First-principles data

ZnInGaO4 (R3m), Au on Zn's site, ordered model, charge +1, no free-carrier scattering, averaged over directions
functional: PBEsol (partly with r2SCAN force constants) + T-matrix and Boltzmann transport
remark: the same calculation in r2SCAN missed its lab check on dopants that give free carriers; the defect's scattering is probably a little low; the real, disordered material conducts heat much less well
κ_L at room temperature with 1 × 10¹⁷ defects/cm³: 23.2 W/m·K
lattice thermal conductivity κ_L (300 K, 1e18 defects/cm³): 23.0 W/m·K
lattice thermal conductivity (LTC) with 1 × 10^19 defects/cm^3 at room temperature: 21.7 W/m·K
k_ph (300 K, defect conc. 1e20 cm⁻³): 16.4 W/m·K
κ_ph (T = 300 K, n_def = 1 × 10²¹ cm⁻³): 8.57 W/m·K

outward diffusion of N at the Si-terminated hexagonal MoSi2(10-11) surface, 1.4 N/nm², subsurface (≤ 2.15 Å deep) → surface, most stable site of each
functional: RPBE + harmonic transition-state theory on rescaled rev-vdW-DF2 geometries and vibrations
remark: not checked against measurements
log₁₀[k(200 °C)/s⁻¹]: 11.8
log₁₀[k(300 °C)/s⁻¹]: 12.0
log₁₀[k(400 °C)/s⁻¹]: 12.2